First-principles data

formula & symmetry & case & functional & remark & result \\
\hline
Mo & Im$\bar{3}$m & substrate-free layer, 1.37 nm thick, parallel to the (111) plane, 15 atomic layers, 300 K, current along [10-1] & RPBE on rescaled r²SCAN geometries & not checked against measurements & ballistic conductance divided by width (G$_b$/W) 9.08 G₀/nm; G$_{ballistic}$/A 0.512 ×10¹⁵ S/m²; ballistic conductance per area normalized to the bulk value 0.438; conductivity ratio σ/σ$_{bulk}$ assuming equal, constant relaxation times 0.145 \\
amorphous In-Ga-Zn oxide (In:Ga:Zn = 1:2:1) & - & metal atom (of those within 4 Å) whose 1s level changes most at an O vacancy (charge +2) & LAK ΔSCF on r²SCAN geometries & not checked against measurements; a learned potential made the glass; without the cell's charged background, about 0.2 eV higher per unit of positive charge; some sites include a lasting rearrangement of the glass & average Ga 2p chemical shift at 7 gallium sites from the mean gallium binding energy in the defect-free film 0.62 eV; Ga 2p binding energy minus its mean value in the defect-free film (minimum over 7 Ga sites) 0.17 eV; XPS binding-energy shift of Ga 2p from the gallium average in the defect-free film (highest value among 7 sites where the probed atom is Ga) 1.13 eV; average In 3d chemical shift at 4 indium sites from the mean indium binding energy in the defect-free film 0.16 eV; In 3d binding energy minus its mean value in the defect-free film (minimum over 4 In sites) -0.13 eV; XPS binding-energy shift of In 3d from the indium average in the defect-free film (highest value among 4 sites where the probed atom is In) 0.79 eV \\
corundum (Al$_2$O$_3$) & - & hafnium atom occupying an aluminum lattice site, charge 0, spin 1/2, about C3 symmetry, nucleus: O with 3 Al at 1.84 to 2.00 Å and 1 Hf at 2.17 Å, 2.17 Å from the atom with the most spin, mean of 3 alike & PBEsol on HSE06 geometries & - & isotropic ¹⁷O HFCC -23.5 MHz; uniaxial hyperfine constant b of the oxygen-17 nucleus (A∥ = a + 2b) -2.17 MHz; ¹⁷O quadrupole coupling constant 2.36 MHz; spin density integrated over the atom's Voronoi cell 0.028 electrons \\
gaseous Mo(PF3)2⁺ & - & sextet, cation of: bis(trifluorophosphine)molybdenum & r²SCAN-D4//ωB97X-D3(BJ) & a ground state's spin is unsure & electronic energy gap (quartet minus sextet) 0.09 eV \\
melt-quenched amorphous InGaZnO$_4$ (quench rate 270 K/ps) & - & O atom (bonded to 3 In and 1 Zn at 2.08 to 2.24 Å), defect-free, quenched sample 2 & r²SCAN with semicore states & such values missed their lab check; a learned potential made the glass & C_Q(¹⁷O) 3.81 MHz \\
subsurface H_i in MoSi$_2$(112) (tetragonal, Si termination) & - & 1.2 H atoms/nm², most stable site 2.15 to 4.3 Å deep & RPBE on rescaled rev-vdW-DF2 geometries & the same calculation in rev-vdW-DF2 missed its lab check on pure metals & reaction energy ΔE for 1/2 H$_2$(g) → absorbed H (ΔE < 0 exothermic) 1.04 eV; relative energy vs. surface H 1.52 eV \\
originally clean (10$\bar{1}$0) surface of β-Si$_3$N$_4$ after replacement of 2 N with 3 O per site at a site density of 0.8 nm⁻² & - & reaction 2 N(surface) + 3 H2O(g) → 3 O(surface) + 2 NH3(g), 1.32 nm² cell & r²SCAN+rVV10 & not checked against measurements; a rebuilt layer, which a real surface needn't reach & ΔE$_r$ averaged over coverage from 0 to this value -7.25 eV \\
unimolecular decomposition of RuH(PF$_3$)(g) to Ru(PF$_3$)(g) and H(g) & - & - & B2GP-PLYP-D3(BJ)//ωB97X-D3(BJ) & not checked against measurements & bond dissociation energy at 0 K 2.77 eV \\
polar orthorhombic Hf$_{0.25}$Zr$_{0.75}$O$_2$ (space group 29) with a cation-site Ce fraction of 6.25% & - & stress-free, one quasi-random Zr23Hf7Ce2O64 cell & r²SCAN+rVV10 & - & average Born effective charge of Ce 5.53 e; average Born effective charge of Zr 5.38 e; average Born effective charge of Hf 5.31 e; average Born effective charge of O -2.69 e \\
Si & Fd$\bar{3}$m & ordered alloy with Ge substituting for 1 of 32 Si atoms, neutral Si31Ge cell of symmetry I-43m, in shear on (111) along [11-2], other stresses relaxed & r2SCAN & - & change in volume when sheared to 21% strain -1.5 %; change in volume when sheared to 24.5% strain -2.2 %; change in volume when sheared to 28% strain -2.9 %; change in volume when sheared to 31.5% strain -3.7 %; change in volume when sheared to 33.2% strain -4.1 %; change in volume when sheared to 34.1% strain -4.3 % \\
freestanding (001)-oriented Hf$_{0.5}$Zr$_{0.5}$O$_2$ thin film 3 cation layers thick, cut from the ferroelectric orthorhombic Pca2_1 phase & - & polar axis c, Hf and Zr in alternate planes, with 1 × (OH⁻ added on the positive face and H⁺ added on the negative face) per 26 Å² cell & r²SCAN+rVV10 & not checked against measurements & surface stress σ$_s$ parallel to the 5.04 Å side of the cell (+ tensile, − compressive) 1.74 N/m; surface stress ⊥ 5.04 Å cell edge (+ tensile, − compressive) -0.63 N/m; absolute value of the shear surface stress τ$_{xy}$ with x parallel to the 5.04 Å lattice vector 1.61 N/m \\
the aqueous cleavage of the Si-Si bond of Si(OH)F-Si on an edge of a ten-atom cage cut from silicon and capped with H, as on a (100) face (a cluster model of silicon) by HF2⁻ & - & 3 further explicit waters, etchant at 1 mol/L, associative path & PBE0-D3(BJ)/SMD//B3LYP-D4 & this method missed its lab check & largest free energy barrier at 25 °C measured from the reactants or any preceding minimum 38.3 kJ/mol; decadic logarithm of the Eyring–Polanyi rate per bond in s⁻¹ at 25 °C with etchant at 1 mol dm⁻³ 6.1 \\
antipolar orthorhombic (Pbca) Hf0.5Zr0.5O2 with Yb on 12.5% of the cation sites and compensating vacancies on 3.12% of the O sites & - & stress-free, one quasi-random Hf14Zr14Yb4O62 cell & r2SCAN & not checked against measurements & shortest pseudocubic lattice parameter 5.066 angstrom; intermediate edge length of the pseudocubic cell 5.130 angstrom; longest edge of the pseudocubic cell 5.261 angstrom \\
Ru$_2$Al$_3$ & I4/mmm & vacant aluminum site, site of multiplicity 2 and symmetry 4/mmm & PBEsol + dilute-defect thermodynamics with r²SCAN vibrations & the same calculation in r2SCAN missed its lab check on diffusion in compounds; uses lower magnetic states in which it wasn't relaxed & log10 c$_{eq}$ (per lattice site) at 400 °C, stoichiometric composition -26.9; lg c$_d$ at thermal equilibrium, 400 °C, +0.2 at.% Al off stoichiometry, c$_d$ per lattice site -31.5; lg c$_d$ at thermal equilibrium, 400 °C, +0.2 at.% Ru off stoichiometry, c$_d$ per lattice site -22.4 \\
ZB GaAs & - & sodium interstitial defect & HSE06 + a hydrogenic model with r²SCAN's band mass & a lower state may be missing; spin-orbit coupling matters here, and is left out; this method missed its lab check & trap level E$_t$ − E$_v$ (0/+) 1.36 eV; trap depth E$_c$ − E$_t$ (0/+) 0.00 eV \\
a-SiO$_2$ with a surface OH coverage of 4.1 per nm² & - & reaction O-H* + SiH2(NEt2)2 → O-SiH2(NEt2)* + HNEt2 (SiH2(NEt2)2 = bis(diethylamino)silane), 1.45 nm² cell & optB88-vdW//r²SCAN+rVV10 & not checked against measurements; one patch of a glass that a learned potential made; the reference surface relaxed to a lower form; the slab has a lower form & reaction energy from the separated reactants to the adsorbed products -1.66 eV; reaction energy from the separated reactants to the separated products -0.97 eV; energy cost of desorbing the volatile by-product 0.70 eV \\
Nb_Ga substitutional defect at the 180° DW on (10$\bar{1}$0) in wz-GaN & - & the zigzag inversion boundary IDB*, charge +2, one defect per 99 Å² of wall & PBEsol on r²SCAN+rVV10 geometries & not checked against measurements; uncorrected for its images' field, which can attract the wall & binding energy between defect and domain wall, E$_b$ > 0 for attraction 0.200 eV; absolute energy difference between the two domains 0.000 eV \\
polar o-ZrO$_2$ with 6.25% of the cations replaced by Er and 1.56% of the O sites left vacant as compensation & - & (001) film at 0% biaxial strain, one quasi-random Zr30Er2O63 cell, single domain, axis 1 the long one and 3 along the polarization as counted from fluorite & PBEsol & not checked against measurements & elastic stiffness coefficient c44 (Voigt notation) 76 GPa; elastic stiffness coefficient c55 (Voigt notation) 73 GPa; elastic stiffness coefficient c66 (Voigt notation) 107 GPa \\
(100)-oriented MgO with a clean surface & - & ligand transfer O* + SF4 → O-SF3* + F*, which hands F to a top Mg atom (originally bonded to 5 O), 1.41 nm² cell & RPBE//r²SCAN+rVV10 & not checked against measurements & reaction barrier with respect to the adsorbed reactant 0.53 eV; saddle-point energy relative to the separated reactants 0.16 eV; energy barrier for the back reaction 0.25 eV \\
Ge & P63/mmc & Sn on Ge's site at the I3 (T2) stacking fault on (0001), charge 0 & r²SCAN (VASP) & not checked against measurements; no larger than its uncertainty & change in fault energy per 1% of sites, estimated for a dilute random solid solution 0.4 mJ/m² \\
Al(CH$_3$CH(CH$_2$)CH$_3$)Br$_2$* → AlBr$_2$* + CH$_3$CH(CH$_2$)CH$_3$* on the Al-terminated Al$_3$Ta(110) surface & - & - & RPBE//rev-vdW-DF2 & this method puts whole depositions too far uphill & reaction energy E$_{rxn}$, non-interacting separate adsorbates 0.32 eV \\
amorphous mixed oxide of indium, gallium and zinc in the atomic proportions 1:1:2 & - & O atom (bonded to 2 Ga and 2 Zn; 3.40 Å from the defect) at interstitial H (charge +1; as a hydroxyl; nearest metals Zn at 2.3 Å, Zn at 2.5 Å, Ga at 2.5 Å, In at 2.9 Å and Ga at 3.0 Å) & LAK on r²SCAN geometries & such values missed their lab check; a learned potential made the glass; the sign means little, as η is near 1 & C_Q(¹⁷O) -3.15 MHz \\
interstitial chlorine in amorphous indium gallium zinc oxide (In:Ga:Zn = 2:1:1) & - & at a site where it rests at charge -1 as a chloride ion, with Cl bonded to Zn at 2.31 Å, In at 2.71 Å, In at 2.88 Å, In at 2.98 Å, Fermi level at the conduction band minimum, against ½Cl2 & HSE06 (relaxed in HSE06) & a learned potential made the glass; not checked against measurements; one site in one model & formation energy in charge state -1 -1.46 eV \\
O-covered Ir(111) (0.25 ML, fcc sites, 2×2) & - & C atom (in C5H5; bonded to H and 2 C, and to Ir of the surface; one of 5 alike) of the adsorbed product of the step RuCp2 → Ru(C5H5)* + C5H5*, coverage 0.98 per nm² & RPBE ΔSCF on r²SCAN+rVV10 geometries & its lab check passed, but had no case like this; the product may have lower forms & C 1s XPS peak position on a Fermi-referenced binding-energy scale calibrated with one measured line 284.13 eV \\